Computed values

Mo2C in P-3m1, on the lattice of Ta2C; SG4; computed E_gap: 0.0 eV [expt.: unstrained Mo2C (hexagonal, L'3 type, P63/mmc): band gap = 0 eV (a metal, no gap)]
HfAu2Mg in No. 123; DFT-LDA; DOS within ~0.2 eV of EF: 0.717 states/eV per atom; mean Fermi velocity ⟨vF⟩: 5.059 10⁵ m/s
LiScTe2 in No. 156; HSE06 hybrid DFT; formation enthalpy: -1.4 eV/atom
SrPdF6 in No. 225, (001)-plane biaxial strain: +2%; GGA-PBEsol; computed E_gap: 2.1 eV